In<sub>2</sub>Rh<sub>2</sub>Zn in P4/mbm, No. 127 was studied in SevenNet-l3i5 (machine-learned potential), where its elastic constant C44 equals 35.36 GPa, its Poisson's ratio (Hill average) equals 0.429, its longitudinal speed of sound in a polycrystal equals 3.913 km/s, its transverse speed of sound in a polycrystal equals 1.380 km/s and its elastic Debye temperature equals 178.7 K.
Within DFT (r2SCAN), a substitutional Sn impurity at the In site in In<sub>3</sub>Te<sub>4</sub> in P-43m, No. 215 (substitution level 1/12) is found to have a mean distance from the doped site to its 4 nearest neighbours of 3.109 Å and a change in volume per atom of 0.114 %.
Within DFT (PBEsol), a neutral Pt monovacancy (site 5 of 5) in NbPt<sub>14</sub>Ta in P4/mmm, No. 123 (32-atom simulation cell) is found to have a density of states within about 0.4 eV of the Fermi level of 0.853 states/eV per atom.
The (100) surface of Hf2WIrO8 in Cmm2 (10.2 Å film) was studied in MACE-MPA-0 (machine-learned potential), where its surface energy equals 1.07 J/m².
Within r2SCAN+rVV10, Ge<sub>7</sub>SSbSe<sub>6</sub>Te in P1, No. 1 (middle impurity pair) is found to have a shortest distance between the two Sb atoms of 4.370 Å.
PtSe in R-3m, No. 166 was studied in vdW-DF-cx, where its density of states within about 0.4 eV of the Fermi level equals 0.518 states/eV per atom.
Within rVV10, a free-standing 2D crystal of SSb<sub>2</sub>Te<sub>2</sub> in Pm, No. 6 (1L) is found to have a formation energy of -0.11 eV per atom.
Within DFT-LDA, a substitutional Zr impurity at the Hf site in Al<sub>5</sub>HfNi in P4/mmm, No. 123 (substitution level 1/4) is found to have a density of states within about 0.4 eV of the Fermi level of 0.385 states/eV per atom.
A (0001) slab of CoMgO<sub>3</sub> in R-3, No. 148 (film thickness 9.0 Å) was studied in r2SCAN+rVV10, where its largest spin moment on one atom equals 0.686 μB.
Within DFT (PBEsol), Co<sub>2</sub>CuNi<sub>2</sub> in P-3m1, No. 164 is found to have a density of states within about 0.2 eV of the Fermi level of 0.891 states/eV per atom, a spin polarisation near the Fermi level of -60.36 %, a shear modulus (Hill average) of 100.9 GPa, a Young's modulus (Hill average) of 262.7 GPa, an elastic constant C11 of 384.9 GPa and an elastic constant C12 of 158.5 GPa.
Neutral Ar at an interstitial site in Al<sub>4</sub>CoRh<sub>2</sub> in P4/mmm, No. 123 (28-atom supercell, referenced to the pure elements) was studied in DFT (PBEsol), where its formation energy equals 4.89 eV.
Ti-site Bi (BiTi) (site 2 of 2) in Ti₃NTe in Cmcm (substituted fraction x = 1/18) was studied in DFT (r2SCAN), where its density of states within about 0.4 eV of the Fermi level equals 0.609 states/eV per atom.
A (001) slab of MoW<sub>2</sub> in Cmcm, No. 63 (film thickness 8.9 Å) was studied in DFT (r2SCAN) (remark: doubtful), where its density of states within about 0.2 eV of the Fermi level equals 0.770 states/eV per atom.
Ce<sub>2</sub>O<sub>2</sub>S in P-3m1, No. 164 was studied in r2SCAN+D3(BJ) (remark: doubtful: the smearing may have much effect on the result), where its magnetic moment equals 0.40 μB per atom.
Within hybrid DFT (HSE06), the (010) surface of Ca2ZrO4 in Pbam (9.8 Å film) is found to have a calculated smallest direct gap of 4.764 eV.
Within DFT (PBEsol), a neutral Co monovacancy in AgCoCu<sub>6</sub> in P4/mmm, No. 123 (32-atom supercell, referenced to the pure elements) is found to have a formation energy of 0.70 eV.
Within rVV10, NiPd<sub>3</sub>Se<sub>8</sub> in C2/m, No. 12 is found to have a formation energy of -0.26 eV per atom.
MgAsSe3 in R-3 was studied in PET-OMAD-S+D3(BJ) (machine-learned potential), where its shear modulus (Hill average) equals 22.17 GPa, its Young's modulus (Hill average) equals 54.53 GPa, its elastic constant C11 equals 90.67 GPa, its elastic constant C12 equals 20.99 GPa, its elastic constant C13 equals 16.41 GPa and its elastic constant C33 equals 39.27 GPa.
A (110) slab of L-FMg<sub>2</sub>N (film thickness 4.4 Å) was studied in DFT (r2SCAN), where its electron affinity equals 3.93 eV.
A (010) slab of AsBa<sub>2</sub>HgSb in P2<sub>1</sub>/m, No. 11 (film thickness 4.7 Å) was studied in DFT (r2SCAN), where its surface energy equals 0.55 J/m².
A slab model of the (001) surface of Ca<sub>3</sub>GaIn (~8 Å thick ({110} of the parent tetragonal lattice), outermost Ca replaced by Y) was studied in HISS, where its calculated band gap equals 0.00 eV.
Within DFT (PBEsol), a neutral Ag monovacancy (site 2 of 7) in Ag<sub>14</sub>GaSn in Amm2, No. 38 (32-atom supercell, referenced to the pure elements) is found to have a formation energy of 1.10 eV.
The (001) surface of AlVO4 in C2/m (6.0 Å film) was studied in DFT (PBEsol), where its ionization energy equals 7.09 eV.
Within r2SCAN+rVV10+SOC, a substitutional Pb impurity at the Si site (4-fold site) in MgPd<sub>4</sub>Si<sub>3</sub>Sr<sub>2</sub> in P-4m2, No. 115 (substitution level 1/12) is found to have a density of states within about 0.4 eV of the Fermi level of 0.482 states/eV per atom.
Within r2SCAN+D3(BJ)-ATM+SOC, Hf<sub>2</sub>Te<sub>6</sub>Ti in R-3, No. 148 (remark: doubtful: it includes the strain energy of another functional's geometry) is found to have a formation energy of -0.92 eV per atom.
A (001) slab of SiW in P4/nmm, No. 129 (film thickness 11.2 Å) was studied in HISS, where its calculated band gap equals 0.00 eV.
A substitutional Fe impurity at the Cu site in Cu3Au-type Cu<sub>3</sub>Pd (substitution level 1/24) was studied in hybrid DFT (HSE06), where its density of states within about 0.4 eV of the Fermi level equals 0.225 states/eV per atom, its spin polarisation near the Fermi level equals -5.06 %, its net spin moment of the cell equals 3.894 μB and its largest spin moment on one atom equals 3.578 μB.
Within hybrid DFT (HSE06), a (110) slab of AlGaSb<sub>2</sub> in I-42d, No. 122 (film thickness 17.4 Å) is found to have an electron affinity of 3.87 eV.
A (11-20) slab of CdGaSbTe in R3m, No. 160 (film thickness 4.4 Å) was studied in hybrid DFT (HSE06), where its calculated band gap equals 2.25 eV.
Within PBEsol+DMFT, Cr<sub>2</sub>SbTe<sub>6</sub> in P-31m, No. 162 (remark: not the ground state) is found to have a largest lasting moment of a d shell in the paramagnet of 3.083 μB and a largest instantaneous moment of a d shell of 3.363 μB.
A (110) slab of O<sub>8</sub>Sr<sub>2</sub>Zr<sub>3</sub> in C2/m, No. 12 (film thickness 16.9 Å) was studied in r2SCAN+D3(BJ), where its ionization energy equals 5.81 eV.
BaSrAu2Sn2 in Imm2 was studied in DFT (r2SCAN), where its calculated band gap equals 0.00 eV.